Calculated properties

InTl2CsCl6 [R3, rhombohedral], lattice fixed to that of CsK2InCl6 by PET-OMat-S (machine-learned potential) => lowest optical-branch frequency at the BZ center (negative for an imaginary mode) 26.86 cm⁻¹
PdV2 [Fmmm, orthorhombic] by PBEsol => lowest optical-branch frequency at the BZ center (negative for an imaginary mode) 72.43 cm⁻¹, e-ph coupling constant 0.679, mean free path of electrons at 300 K 2.995 nm